Simulation summary

When the (11-20) surface of Al2B2P3As (space group P3m1) (7.0 Å film) is calculated with PET-MAD-S 1.6 (machine-learned potential), the γ_surf is 0.49 J m⁻².
We ran HSE06 on the (100) surface of BiVO4 (space group C2) (12.6 Å film) and found that its γ_surf is 0.31 J m⁻².
When the TiAu2Cu(110) surface (space group P4/mmm) (4.2 Å thick film) is calculated with PET-OMat-S (machine-learned potential), the γ_surf is 1.27 J m⁻².
When the CaYPt2(110) surface (space group P4/mmm) (9.8 Å thick film) is calculated with HISS+SOC (remark: doubtful: it includes the strain energy of another functional's geometry), the γ_surf is 0.95 J m⁻².
We ran HSEsol on the VSn2(0001) surface (space group P6_422) (7.3 Å thick film) (remark: doubtful: it includes the strain energy of another functional's geometry) and found that its γ_surf is 0.61 J m⁻².
When the Y6GeTe3Se2(010) surface (space group C2/m) (12.4 Å thick film) is calculated with WC (remark: doubtful: it includes the strain energy of another functional's geometry), the γ_surf is 0.92 J m⁻².
When the Sr3IrN3(0001) surface (space group P6_3/m) (13.1 Å thick film) is calculated with r²SCAN+D3(BJ), the γ_surf is 0.89 J m⁻².
When the ordered Hf1.5Zr0.5BiAs(11-20) surface (space group P3m1) (7.8 Å thick film) is calculated with PBEsol, the γ_surf is 1.47 J m⁻².
We ran r²SCAN on the (111) surface of AuAg3In8 (space group Pm-3m) (11.4 Å film) (remark: doubtful) and found that its γ_surf is 0.57 J m⁻².
When the (100) surface of Mg2Si (space group P4/nmm) (6.2 Å film) is calculated with r²SCAN+rVV10 (remark: doubtful: it includes the strain energy of another functional's geometry), the γ_surf is 1.02 J m⁻².
We ran r²SCAN on the (001) surface of LaIrIn4 (space group Pmma) (14.9 Å film) and found that its γ_surf is 0.91 J m⁻².
When the LaTl5Te4(110) surface (space group C2/m) (8.9 Å thick film) is calculated with PBEsol, the γ_surf is 0.32 J m⁻².
We ran PBEsol on the CoPd(11-20) surface (space group P-6m2) (4.0 Å thick film) and found that its γ_surf is 2.21 J m⁻².
When the CaCu2P2(100) surface (space group P4/nmm) (6.0 Å thick film) is calculated with BEEF-vdW (remark: doubtful: it includes the strain energy of another functional's geometry), the γ_surf is 0.81 J m⁻².
When the (10-10) surface of ZrMoN2 (space group P31m) (6.0 Å film) is calculated with r²SCAN, the γ_surf is 3.11 J m⁻².
When the Zr4CoGa(110) surface (space group P4/mcc) (9.2 Å thick film) is calculated with PET-OMat-S (machine-learned potential), the γ_surf is 1.52 J m⁻².
When the Sc2TiO5(010) surface (space group Cmcm) (10.2 Å thick film) is calculated with HSE06, the γ_surf is 1.18 J m⁻².
We ran r²SCAN on the SrGa5(11-20) surface (space group P6/mmm) (11.4 Å thick film) and found that its γ_surf is 0.66 J m⁻².
When the (101) surface of Ta3WMo2 (space group P4/mmm) (9.1 Å film) is calculated with HISS (remark: doubtful: it includes the strain energy of another functional's geometry), the γ_surf is 3.56 J m⁻².
We ran PBEsol on the Mg5In(100) surface (space group Amm2) (4.8 Å thick film) and found that its γ_surf is 0.80 J m⁻².
We ran PET-OMAD-S (machine-learned potential) on the Ta4Pt(100) surface (space group I4/m) (10.6 Å thick film) and found that its γ_surf is 2.54 J m⁻².
When the La2RuFeSi4(010) surface (space group Amm2) (8.4 Å thick film) is calculated with MACE-MPA-0 (machine-learned potential), the γ_surf is 1.44 J m⁻².
We ran PBEsol on the Zn2HfO4(010) surface (space group Pbam) (4.8 Å thick film) and found that its γ_surf is 0.47 J m⁻².
We ran HSE06 on the ordered In0.2Al0.8Sb(100) surface (space group I-4) (4.9 Å thick film) (remark: doubtful: it includes the strain energy of another functional's geometry) and found that its γ_surf is 0.93 J m⁻².
When the KO3I(010) surface (space group P2_1/m) (12.7 Å thick film) is calculated with vdW-DF2 (remark: doubtful: it includes the strain energy of another functional's geometry), the γ_surf is 0.34 J m⁻².
We ran LDA on the YPt3As(100) surface (space group I4mm) (8.0 Å thick film) (remark: doubtful: it includes the strain energy of another functional's geometry) and found that its γ_surf is 1.73 J m⁻².
We ran HSE06 on the CoSn4(010) surface (space group Ccce) (5.7 Å thick film) (remark: doubtful: it includes the strain energy of another functional's geometry) and found that its γ_surf is 0.59 J m⁻².
When the (100) surface of Ir2Co (space group C2/m) (14.0 Å film) is calculated with MACE-MPA-0 (machine-learned potential), the γ_surf is 2.86 J m⁻².
When the FePt2(11-20) surface (space group P6_3/mmc) (8.6 Å thick film) is calculated with HSE06 (remark: doubtful: it includes the strain energy of another functional's geometry), the γ_surf is 1.67 J m⁻².
When the Ba2Au5Ga(100) surface (space group I4mm) (9.8 Å thick film) is calculated with MACE-MPA-0 (machine-learned potential), the γ_surf is 0.56 J m⁻².
We ran HSE06 on the CuAl2-type Ta2Ni(100) surface (9.2 Å thick film) (remark: doubtful: it includes the strain energy of another functional's geometry) and found that its γ_surf is 2.97 J m⁻².
We ran PET-OMat-S (machine-learned potential) on the RbCrSe2(11-20) surface (space group R-3m) (5.7 Å thick film) and found that its γ_surf is 0.38 J m⁻².